Calculated properties

[r2SCAN meta-GGA] LaMnBiO6 [P312, #149] (remark: not the ground state): electron effective mass m* = 0.66 m_0
[HSE06 hybrid DFT] Ga4AlInAs2Sb4 [C2, #5]: electron effective mass m* = 0.05 m_0
[r2SCAN meta-GGA] Cs2K2AuCl3 [P4/mmm]: electron effective mass m* = 0.75 m_0
[DFT (PBEsol)] Sr2CaSe3 [P-3m1, #164]: electron effective mass m* = 0.37 m_0
[TM] NaIn2GaI4 [P2/m]: electron effective mass m* = 0.27 m_0
[HSE06 hybrid DFT] In3Ga3P4As2 [P3m1, #156]: electron effective mass m* = 0.20 m_0
[r2SCAN meta-GGA] SnGe2Se6 [C2/c]: electron effective mass m* = 0.32 m_0
[DFT-LDA] ordered K0.6Li0.4I [Imm2, #44]: electron effective mass m* = 0.32 m_0
[PBEsol+D3(BJ)] ordered CdS0.2Se0.8 [I-4, #82]: electron effective mass m* = 0.06 m_0
[r²SCAN+D3(BJ)-ATM] Cs2KTlF4 [Cm, #8]: electron effective mass m* = 0.81 m_0
[DFT (PBEsol)] BaSiClF5 [I4mm, #107]: electron effective mass m* = 0.55 m_0
[r2SCAN meta-GGA] InGaAlP3 [P3m1, #156]: electron effective mass m* = 0.15 m_0
[TASK] In2TeSSe [Cc, #9]: electron effective mass m* = 0.36 m_0
[LAK] Cs4BeAs2 [R-3m, #166]: electron effective mass m* = 0.34 m_0
[r2SCAN meta-GGA] ScAuO2 [R-3m] (remark: doubtful: two programs disagree under PBEsol): electron effective mass m* = 0.63 m_0
[SOGGA11] MgLa2HfO6 [R-3, #148]: electron effective mass m* = 2.48 m_0
[mBEEF] ordered CdS0.25Se0.25Te0.5 [Amm2, #38]: electron effective mass m* = 0.11 m_0
[r2SCAN meta-GGA] ZnIn4P4S [R3m, #160]: electron effective mass m* = 0.10 m_0
[optB86b-vdW] Rb2CN2 [C2/m, #12]: electron effective mass m* = 0.61 m_0
[TASK] Al2SiS [I-42d, #122]: electron effective mass m* = 0.33 m_0
[r2SCAN meta-GGA] CdIn2SnO6 [R-3, #148]: electron effective mass m* = 0.21 m_0
[TASK] NaHSe [P2_1/m, #11]: electron effective mass m* = 0.72 m_0
[HLE16] Na3HF2 [Immm, #71]: electron effective mass m* = 0.83 m_0
[DFT (PBEsol)] BeZnTe2 [I-42d, #122]: electron effective mass m* = 0.34 m_0
[DFT-LDA] ordered Rb1.25Li0.75O [P-43m, #215]: electron effective mass m* = 0.39 m_0
[r2SCAN meta-GGA] NaZnCdAlSe3S [P1, #1]: electron effective mass m* = 0.19 m_0
[DFT (PBEsol)] ordered In0.2Ga0.4Al0.4N [R3m, #160]: electron effective mass m* = 0.18 m_0
[PBEsol+U] Sr2ZnO3 [Imm2, #44]: electron effective mass m* = 0.37 m_0
[HSE06 hybrid DFT] CsNa2LaCl6 [R3, #146]: electron effective mass m* = 0.50 m_0
[TM] FrAg3S2 [P-3m1] (remark: doubtful: it relaxed to a cell whose proportions differ from the given one's by over 8%): electron effective mass m* = 0.54 m_0
[TASK] KNbS3 [Amm2]: electron effective mass m* = 0.33 m_0
[vdW-DF-cx] CsAlSeS [Ama2, #40]: electron effective mass m* = 0.35 m_0